Computed values

At the transition-state theory on r²SCAN+rVV10 level, the reaction Si-C + H2 → Si-H + H-C of one molecule with one Si-C bond in non-crystalline SiCN hydrogenated to 39 at.% H (cell formula Si₃₆N₂₂C₂₈H₅₄) (one typical bond, r(Si–C) = 1.92 Å, CN(attacked Si) = 2 N + 2 C, CN(leaving C) = 4 Si, θ at C = 98°, 106°, 108° relative to the bond) (remark: not checked against measurements; the glass is a bond-switching model; other bonds change too; may be several orders of magnitude too high; no tunnelling or back reaction) shows a log10 of the rate constant in s⁻¹ (once the molecule is beside the bond, 25 °C) of -50.5 and a log10 of the rate per bond in s⁻¹ (in equilibrium with the gas at 1 bar, 25 °C) of -52.7. According to r²SCAN+rVV10, a 3-atom Ag cluster on Si(100)-(2×1):H with one H on each dimer atom (adsorbed without reacting with the surface) (remark: this method missed its lab check; the flat form isn't level) has an energy of the heaped or upright form less the flat-lying form of 0.06 eV. According to transition-state theory on rev-vdW-DF2//r²SCAN+rVV10, methoxo(methyl)bis(methylcyclopentadienyl)hafnium adsorbed on a full inhibitor layer of acetic acid (bound by AcOH → C2H3O2* + ½ H2; 7.4 per nm²), less one molecule per cell, on clean (110) facet of W (cell footprint 1.48 nm², gas pressure set to 10 Pa) (remark: not checked against measurements; with estimated vibrations) has a log10 of the equilibrium fractional coverage by the intact molecule, ignoring reactions (250 °C) of -11.4. According to rev-vdW-DF2, the reaction Ti(C6H6)2* → Ti(cyclo[CCHCHCHCHCH])(C6H6)* + H* on Al-terminated Al3Ti(110) (remark: this method puts whole depositions too far uphill) has a reaction energy (each species adsorbed separately) of -0.37 eV. According to ωB97M-V/SMD//B3LYP-D4, the third intermediate in the aqueous cleavage of the Si-N bond of SiF3-NH2 (a cluster model of silicon nitride) by OH⁻ (3 further explicit waters, etchant at 1 mol/L, associative path; at this point: adduct) has a Si-N Wiberg bond order (bond to the leaving group) of 0.45, an intrinsic atomic orbital charge on the central Si of 2.00 e, an intrinsic atomic orbital charge on the leaving N of -0.79 e and a Si-O Wiberg bond order (new bond) of 0.81. According to rev-vdW-DF2 on r²SCAN+rVV10 geometries, the reaction C=C + H2O → C(OH)-CH of one molecule with one C=C bond in hydrogenated amorphous carbon (a-C:H) with 36% H (modelled as C96H54) (lowest found in a search over such bonds) (remark: barely checked against measurements; the glass is a bond-switching model; probably about 0.2 eV too low, to judge by coupled cluster on molecules) has a transition-state energy (relative to the free gas and the empty glass) of 1.41 eV. According to DFT-LDA, planar layered-hexagonal ZnO, constrained flat (in-plane lattice fixed to that of wurtzite (0001) at +3% biaxial strain) (remark: not checked against measurements) has a lattice constant a of 3.283 Å and a lattice constant c of 4.589 Å. According to PBE0-D3(BJ)/SMD//B3LYP-D4, the aqueous reaction H2O2 + In(OH)2(OGa(OH)2(H2O))(H2O) → In(OH)2(OOH)(H2O) + Ga(OH)3(H2O) (undissociated molecules at 1 mol/L in pure water, no explicit solvent) (remark: checked against only a few measurements) has a Gibbs energy of reaction at 25 °C of 49.6 kJ/mol. At the ωB97X-D3(BJ) level, the reactant complex of the gas-phase abstraction PtCl2(CO)2 + SiH3 → PtCl(CO)2 + SiH3Cl (doublet) shows an entropy at 298 K and 1 bar relative to the separated reactants of -129.0 J/(mol K), a Pt-Si distance (additional bond between the two reactants) of 2.36 Å, a Pt-Si Mayer bond order (additional bond between the two reactants) of 0.81, a total Hirshfeld charge on the first reactant's atoms of 0.02 e and a net spin population on the first reactant's atoms of 0.97. According to r²SCAN+rVV10, the Al(111)/w-Al₀.₆₇Sc₀.₃₃N(0001)/Al(111) capacitor in short circuit (10 cation planes thick, ordered alloy with zigzag chains of the rarer cation, fcc Al strained to fit the film, abrupt single-domain model, at the interface that the polarization points away from) (remark: not checked against measurements; an electrode reconstructed) has a distance from the film's outermost cations to the electrode's first plane of 2.59 Å, a buckling of the electrode's first plane of 0.88 Å, a Bader charge of the nearer half of the electrode of 5.68 e/nm², a mean Bader charge of the film's outermost N of -2.28 e and a greatest height of the film's N beyond its outermost cations of 0.57 Å. According to optB88-vdW//rev-vdW-DF2, H₂ adsorbed on Rh(111) with an Cl precoverage of 7.0 nm⁻² (supercell area of 1.01 nm²) (remark: the same calculation in rev-vdW-DF2 missed its lab check on clean surfaces; it may split as it lands; it binds differently on the clean surface) has a change in adsorption energy from the clean surface (positive if weaker) of 0.34 eV. At the hybrid DFT (HSE06) level, Si substituting for La paired with an O-site vacancy in hexagonal lanthanum sesquioxide (lowest-energy configuration for each charge state) (remark: not checked against measurements) shows a lowest principal value of the elastic dipole (positive if it expands the crystal) (charge +1, Fermi level at the valence band top) of -9.0 eV, a middle principal value of the elastic dipole (positive if it expands the crystal) (charge +1, Fermi level at the valence band top) of -7.1 eV and a highest principal value of the elastic dipole (positive if it expands the crystal) (charge +1, Fermi level at the valence band top) of 5.1 eV.